| compound | symmetry | system | functional | remark | maximum zone-center phonon frequency (no LO-TO splitting) [cm^-1] |
|---|---|---|---|---|---|
| GaAlPSb | Pmc21 | on the lattice of GaAlAsSb | DFT (LDA) | without LO-TO splitting | 402 |
| MnPbAl$_{2}$ | I4/mmm | at the lattice parameters of MnGaAl$_{2}$ | hybrid DFT (HSE06) | doubtful; without LO-TO splitting | 318 |
| MnIn | P6/mmm | under uniaxial strain of +2% in the [11$\bar{2}$0] direction, other dimensions fixed | SevenNet-0 (machine-learned potential) | without LO-TO splitting | 235 |
| BaCaBeSb$_{2}$ | Cmc2$_{1}$ | P = 2 GPa | PET-MAD-S 1.6+D3(BJ) (machine-learned potential) | without LO-TO splitting | 392 |
| ordered Ga$_{0.6}$Al$_{0.4}$P | R3m | - | DFT (r2SCAN) | without LO-TO splitting | 472 |
| CaYPt$_{2}$ | P4/mmm | under uniaxial strain of +1.5% in the [001] direction, other dimensions fixed | DFT (r2SCAN) | without LO-TO splitting | 225 |
| Pb$_{3}$CdSn$_{2}$Te$_{6}$ | Amm2 | - | DFT (r2SCAN) | without LO-TO splitting | 115 |
| Sc$_{2}$Al$_{2}$BiSb | I4mm | - | PET-OMat-S (machine-learned potential) | without LO-TO splitting | 291 |
| ordered In$_{0.6}$Al$_{0.4}$P | I$\bar{4}$m2 | - | DFT-PBEsol | without LO-TO splitting | 423 |
| GaSeS | Pmna | - | PET-OMat-S (machine-learned potential) | without LO-TO splitting | 385 |
| ordered Hg$_{0.2}$Zn$_{0.8}$S$_{0.2}$Se$_{0.8}$ | R3m | (10$\bar{1}$0) plane strained biaxially by +0.5% | DFT-PBEsol | without LO-TO splitting | 311 |
| AgInGa4S4Se4 | P-42m | +1.5% shear strain between [110] and [001] | DFT (r2SCAN) | without LO-TO splitting | 349 |
| Be$_{2}$PbZnTe$_{4}$ | P3m1 | - | SevenNet-0 (machine-learned potential) | without LO-TO splitting | 420 |
| ordered In$_{0.8}$Al$_{0.2}$N | Imm2 | uniaxial strain ∥ [010]: -1.2% | SevenNet-l3i5 (machine-learned potential) | without LO-TO splitting | 658 |
| ordered MgSn$_{0.5}$Ge$_{0.5}$S$_{3}$ | R3 | - | DFT-PBEsol | without LO-TO splitting | 356 |
| Si$_{2}$CN$_{4}$ | Aea2 | - | HISS | without LO-TO splitting | 2394 |
| Al2Se5 | I4/m | +1% biaxial strain in the (001) plane, other dimensions held | PBEsol+D3(BJ)-ATM | without LO-TO splitting | 405 |
| Ti$_{2}$Ir$_{2}$BiSb | P$\bar{4}$m2 | - | optB88-vdW | without LO-TO splitting | 250 |
| Sc4Se3SCl4 | Fmm2 | +2% biaxial strain in the (001) plane, other dimensions held | SevenNet-l3i5+D3(BJ) (machine-learned potential) | without LO-TO splitting | 306 |
| NaAgS | Cmme | - | PET-MAD-S 1.6+D3(BJ) (machine-learned potential) | doubtful: it relaxed to a cell whose proportions differ from the given one's by over 8%; without LO-TO splitting | 334 |
| CsK$_{4}$CuO$_{2}$Se | P4/mmm | under uniaxial strain of +1.5% in the [001] direction, other dimensions fixed | r²SCAN+D3(BJ)-ATM | without LO-TO splitting | 629 |
| AgCu$_{2}$Al | Ama2 | - | PET-MAD-S 1.6 (machine-learned potential) | without LO-TO splitting | 292 |
| MgGa$_{2}$TiO$_{6}$ | R3 | at the lattice parameters of MgAl$_{2}$TiO$_{6}$ | hybrid DFT (HSE06) | without LO-TO splitting | 778 |
| Mg$_{2}$ScSn | P4/mmm | (001) plane strained biaxially by -1.2% | CHGNet 0.3.0 (machine-learned potential) | without LO-TO splitting | 142 |
| δ-Al3Ni2 | P-3m1 | +1.5% shear strain between [0001] and [11-20] | DFT-PBEsol | without LO-TO splitting | 385 |
| CuAl$_{3}$Sb$_{2}$Te$_{2}$ | P$\bar{4}$m2 | - | DFT-PBEsol | without LO-TO splitting | 343 |
| NbRu$_{3}$ | Pm$\bar{3}$m | at the lattice parameters of NbNi$_{3}$ | DFT (r2SCAN) | without LO-TO splitting | 318 |
| Sr$_{3}$S$_{2}$Se | P$\bar{3}$m1 | - | DFT (r2SCAN) | without LO-TO splitting | 259 |
| TiNbV4 | F-43m | on the lattice of TiNbCr4 | DFT-PBEsol | without LO-TO splitting | 420 |
| CoPdNi$_{4}$ | P3m1 | uniaxial strain ∥ [11$\bar{2}$0]: +2.4% | EAM (force field) | without LO-TO splitting | 305 |
| chalcopyrite NaPN$_{2}$ | I$\bar{4}$2d | - | DFT-PBEsol | without LO-TO splitting | 1082 |
| Lu2IClBr4 | P1 | - | HSE06+D3(BJ) | without LO-TO splitting | 243 |